Simulation summary

| formula | case | functional | remark | Zr 3d5/2 binding energy (referenced to the vacuum level of the adsorbate-free surface, calibrated to one measured line) [eV] |
|---|---|---|---|---|
| hydroxyl-covered monoclinic ZrO2(-111) with a bridging OH density of 4.5 × 10¹⁴ cm⁻² | surface Zr atom (bonded to 7 O and H; 1.7 Å below the adsorbate-free surface's top heavy atom) beside intact adsorbed trisilylamine, coverage 0.75 per nm² | r2SCAN ΔSCF on r2SCAN+rVV10 geometries | its lab check passed, but had no case like this; its calibration, in a metal, may not carry over; less sure for a transition metal in a compound | 186.22 |